Simulation summary

Compound  System  Functional  Remark  q_Bader of the reacting Ru atom at the transition state [e]  q_Bader of the reacting C atom at the transition state [e]  q_Bader of the reacting H atom at the transition state [e]
bare Ru(0001)  reaction Hf(NMe2)4 → C8H23HfN4* + H* (by C-H scission; Hf(NMe2)4 = tetrakis(dimethylamido)hafnium) at a full inhibitor layer of iodoethane (bound by EtI → C2H4* + I* + ½ H2; 2.5 per nm²), less one molecule per cell,, 1.57 nm² cell  r2SCAN+rVV10  the inhibitors move aside, over an unknown barrier  0.07  0.31  -0.10